First-principles data

With r2SCAN on r2SCAN+rVV10 geometries, we obtain for a surface Rh atom (bonded to 9 Rh, and to Co of the adsorbate; level with the adsorbate-free surface's top heavy atom) beside reacted Co(CO)3(NO) (split into C2CoNO3 (on Rh) and CO (on Rh)) on clean Rh(111) (surface coverage 1.01 nm⁻²) (remark: other products may be lower) a Bader charge of Rh (ground state) of -0.10 e and a Bader charge of Rh (with the core hole, counting its charge) of -0.21 e.